AgBr₆Sb in P4₂/m by r2SCAN+rVV10 → atomic volume 30 Å3/atom
CLa₆Mg₂₃ in Fm3̄m by r2SCAN → real part of the dielectric constant at a wavelength of 633 nm -16, absorptive part ε_2 of the complex permittivity for 633 nm light 20